Calculations on B28C3 [P1] with SCAN yield a volume of 7.2 Å^3/atom.
With r2SCAN+rVV10, we obtain for HgCs<sub>2</sub>S<sub>2</sub> [C2/m] a volume of 41.6 Å^3/atom.
With r²SCAN, we obtain for LaF [P-3m1] a volume of 23.5 Å^3/atom.
Calculations on MnTaNb2S6 [C2221] with r2SCAN+rVV10 yield a volume of 18.4 Å^3/atom.
With GGA-PBEsol, we obtain for Ir<sub>4</sub>ZrBi<sub>3</sub>O<sub>14</sub> [R-3m] a volume of 12.1 Å^3/atom.
With r²SCAN, we obtain for Co<sub>2</sub>O<sub>3</sub> [C2/m] a volume of 9.6 Å^3/atom.
Calculations on Si<sub>2</sub>CO<sub>6</sub> [P4<sub>2</sub>/mnm] with r2SCAN+rVV10 yield a volume of 13.8 Å^3/atom.
With r2SCAN+rVV10, we obtain for Bi<sub>2</sub>PN [P1] a volume of 24.9 Å^3/atom.